DFT results

compound	space group	theory	result
Fe₄Ni₃Pt₄	Immm, #71	r²SCAN	resistivity times mean free path along worst axis 24.4 ×10⁻¹⁶ Ω m²; spin polarisation of current 58 %
K₂CdZn₂O₄	C2/m, #12	r²SCAN	distance to the next valence band 0.51 eV
ZrSiSb₂	Pm, #6	r²SCAN	sunlight absorbed by an opaque piece 44 %; daylight through a 10 nm film 16 %; width of hyperbolic range 0.00 eV; mean interband ε2 from 800 to 2500 nm 28
W2RhPt	Pmm2	r²SCAN	volume 14.9 Å³ per atom